LDA on r2SCAN+rVV10 geometries gives a free-standing (100) slab of tetragonal (P42/nmc) Hf0.5Zr0.5O2 with 8 cation layers (hkl referred to a 3.6×3.6×5.2 Å cell, Hf/Zr alternating planes, each face with 1 × (2 N for 3 O) per 37 Å²) (remark: not checked against measurements; the bare film is only metastable; it may have no barrier to the lower form; only metastable) an energy of the substituted film plus released H2O minus that of the bare film plus consumed NH3, per 3 O replaced by 2 N of 4.240 eV.
LDA on r2SCAN+rVV10 geometries predicts that a free-standing (001) slab of tetragonal (P42/nmc) ZrO2 with 6 cation layers (orientation given for a 3.6 × 3.6 × 5.2 Å bulk cell, 1 × 2 nitrogen atoms replacing 1 × 3 oxygen atoms per 26 Å² cell on each face) (remark: not checked against measurements; the bare film is only metastable; it may have no barrier to the lower form; only metastable) has an energy of the substituted film plus released H2O minus that of the bare film plus consumed NH3, per 3 O replaced by 2 N of 5.768 eV.
r2SCAN on r2SCAN+rVV10 geometries gives a free-standing (112) slab of tetragonal (P42/nmc) HfO2 with 8 cation layers (reference cell for hkl: 3.6 × 3.6 × 5.2 Å, adsorbate loading per face: 3 NH3 per 36 Å²) (remark: not checked against measurements; the film left that phase as it relaxed, and what it became depends on the search; the bare film is only metastable) a reaction energy per NH3 taken up by the bare film (negative if exothermic) of -1.388 eV.